First-principles data

crystal, system, method, result
"otherwise clean GaN(10-10), strained by +1.5% in its plane", "reaction H* + H* → H2(g) (recombinative desorption) at two bonded surface atoms (Ga-H and N-H), 1.35 nm² cell", r²SCAN+rVV10, d(H–H) at the TS (bond formed) 0.94 Å; d(Ga–H) at the TS (bond cleaved) 1.88 Å; d(N–H) at the TS (bond cleaved) 1.56 Å; lower limit of the transition-state imaginary frequency 1169 cm-1
3C-SiC(001)-2×1 with H on all other surface sites, "reaction H(g) + CH3* → CH2* + H2(g) (abstraction by a radical) at a surface Si atom, a neighbouring Si bears H, 1.52 nm² cell", r²SCAN+rVV10, d(H–H) at the TS (bond formed) 0.96 Å; d(C–H) at the TS (bond cleaved) 1.32 Å; lower limit of the transition-state imaginary frequency 1230 cm-1